- HfO8Si3 (No. 71): PBE cell volume per atom 9 Å³ per atom